monoclinic YHOS in P21/m, #11, (010) face, t_film = 7.7 Å by hybrid DFT (HSE06) => computed smallest direct gap 4.132 eV